Formula & Symmetry & System & Theory & Remark & Result \\
\hline
V₂Rh₃Ir₃ & P6̄m2 & - & r²SCAN & - & theoretical density 15.07 g/cc; average nearest-neighbor distance 2.655 angstrom; lattice parameter along the a axis 5.400 angstrom; length of lattice vector c 4.308 angstrom; mean bond length between the Rh site and its 12 nearest neighbours 2.679 angstrom \\
SrAs₂SeS₃ & P1 & - & r²SCAN & - & maximum phonon frequency at Γ (simulation cell) 413.9 1/cm; mixing energy relative to SrAs₂S₄ and SrAs₂Se₄ in the P1 structure -1.797 meV/atom \\
NaCuC₂ & P4/mmm & - & GGA-PBEsol & - & average electron effective mass 0.34 mₑ \\
CsLiMnTe₂ & I4̄m2 & -1.6% isotropic strain within the (001) plane & HSE06 & not the ground state & lattice parameter along the a axis 4.541 angstrom; length of lattice vector c 15.92 angstrom; theoretical density 4.553 g/cc; average nearest-neighbor distance 3.023 angstrom; d_min(Cs–first shell) 3.993 angstrom; maximum first-shell Cs–neighbour separation r_max 3.993 angstrom \\